Calculated properties

When the reaction O-InMe2* + NH2 → O-InMe(CH2)* + NH3 (hydrogen abstraction by a radical; following O-H* + InMe3 → O-InMe2* + CH4; the grafted In is bonded to one O and one OH of the surface) on α-cristobalite SiO2(101) at a hydroxyl coverage of 4.9 nm⁻² (one OH per silanol Si) (1.63 nm² cell) is calculated with rev-vdW-DF2//r²SCAN+rVV10 (remark: not checked against measurements; depends by tenths of an eV on whether the radical is hydrogen-bonded; depends on whether the radical takes a hydrogen bond), the activation energy from the adsorbed state is 0.23 eV, the energy of the transition state with respect to the infinitely separated reactants is 0.02 eV, the reverse activation energy relative to the adsorbed products is 0.48 eV and the overall energy barrier including desorption (largest rise from any state to a subsequent one) is 0.23 eV.

We ran r²SCAN with half a core hole on an O atom (of a hydroxyl; neighbours In at 2.13 Å (which has 6 O), In at 2.13 Å (5 O); H at 0.982 Å; 0.98 Å from the defect) at interstitial H (charge +1; as a hydroxyl; nearest metals Ga at 2.4 Å, In at 2.7 Å, In at 2.8 Å, Ga at 3.1 Å and Ga at 3.3 Å) in amorphous indium-gallium oxide (1:1 In:Ga) (remark: such values missed their lab check; a learned potential made the glass) and found that its O K-edge XAS onset shift vs. the same atom in the defect-free structure is 1.76 eV and its ΔE_centroid (O K-edge XAS, relative to the same atom without the defect) is 1.28 eV.